Simulation summary

When TiRhAl2 [I4/mmm, No. 139] is calculated with PBE, the formation energy from the elements is -0.58 eV per atom. We ran PET-OMat-S (machine-learned potential) on ZnSeCl [P21/m] (remark: doubtful: it includes the strain energy of another functional's geometry) and found that its formation energy from the elements is -0.75 eV per atom.